compound  case  functional  remark  (+5/+4) charge transition level above the a-ZrO₂ VBM [eV]  (+4/+3) charge transition level above the a-ZrO₂ VBM [eV]
V_O with added N near the a-ZrO₂/a-Al₂O₃ interface  within non-crystalline Al₂O₃, 0.1 Å from interface no. 1  HSE  one site in one model; a metastable level; the defect moves or rebonds away from this site; includes a wider rearrangement of the stack; an unsure charge correction; its depth differs with its charge; this method missed its lab check  2.10  2.11